Computed values

Crystal, System, Method, Remark, Result
"Ga₀.₇₅Sc₀.₂₅N (wurtzite), O content 12.5% of anion sites, compensating cation vacancies 4.17% of cation sites", "stress-free, one quasi-random Ga34Sc12N42O6 cell, lowest unconstrained path found for polarization reversal in 48 formula units", r2SCAN+rVV10, not checked against measurements, switching barrier 82.5 meV per formula unit
Lu-doped wurtzite GaN with Lu on 4.17% of cation sites, "stress-free, one quasi-random Ga46Lu2N48 cell, uniform polarization reversal through the layered hexagonal structure", GGA-PBEsol, not checked against measurements, "switching barrier 432.1 meV per formula unit; energy of the reversed state relative to the start, with the dopants left in place 0.0 meV per formula unit; spontaneous polarization (half the charge switched along c) 131.4 μC/cm²"
polar orthorhombic (Pca21) Hf0.5Zr0.5O2 with Y on 6.25% of the cation sites and compensating vacancies on 1.56% of the O sites, "(111) film at -3% biaxial strain, one quasi-random Hf15Zr15Y2O63 cell, uniform polarization reversal through the tetragonal structure", r2SCAN+rVV10, not checked against measurements, "switching barrier 35.1 meV per formula unit; energy of the reversed state relative to the start, with the dopants left in place 20.6 meV per formula unit; spontaneous polarization (half the charge switched along c) 52.3 μC/cm²; spontaneous polarization (normal to the film) 31.5 μC/cm²"
"polar orthorhombic (Pca21) HfO2 with Si on 12.5% of the cation sites, with the dopants filling adjacent cation planes in turn, normal to the polar phase's a axis", "stress-free, Hf28Si4O64 cell, uniform polarization reversal with the polar and spacer layers swapping roles", HSE06 on r2SCAN+rVV10 geometries, "not checked against measurements; may be too low, as this method's own top may lie elsewhere", switching barrier 29.3 meV per formula unit
polar orthorhombic (Pca21) Hf0.5Zr0.5O2 with Si on 3.12% of the cation sites and uncompensated vacancies on 1.56% of the O sites, "stress-free, one quasi-random Zr16Hf15SiO63 cell, uniform polarization reversal through the tetragonal structure", GGA-PBEsol, not checked against measurements, "switching barrier 39.9 meV per formula unit; energy of the reversed state relative to the start, with the dopants left in place 14.0 meV per formula unit; spontaneous polarization (half the charge switched along c) 50.2 μC/cm²"
Zn-doped polar orthorhombic ZrO₂ (Pca2₁) with Zn on 9.38% of cation sites and charge-compensating vacancies on 4.69% of O sites, "stress-free, one quasi-random Zr29Zn3O61 cell, uniform polarization reversal with oxygen crossing the cation planes, through Pbcm", r²SCAN, not checked against measurements, "switching barrier 140.5 meV per formula unit; energy of the reversed state relative to the start, with the dopants left in place 46.0 meV per formula unit; spontaneous polarization (half the charge switched along c) 69.3 μC/cm²"
polar orthorhombic ZrO₂ (No. 29) with 3.12% of the anions replaced by N and 1.56% of the O sites vacant to balance charge, "stress-free, Zr32O61N2 cell, uniform polarization reversal through the tetragonal structure", r2SCAN+rVV10, not checked against measurements, "switching barrier 32.2 meV per formula unit; energy of the reversed state relative to the start, with the dopants left in place 12.2 meV per formula unit; spontaneous polarization (half the charge switched along c) 49.0 μC/cm²"
Ge-doped polar orthorhombic Hf₀.₅Zr₀.₅O₂ (Pca2₁) with Ge on 6.25% of cation sites, "(001) film at -1% biaxial strain, one quasi-random Hf15Zr15Ge2O64 cell, uniform polarization reversal with oxygen crossing the cation planes, through Pbcm", HSE06 on r2SCAN+rVV10 geometries, not checked against measurements, switching barrier 185.4 meV per formula unit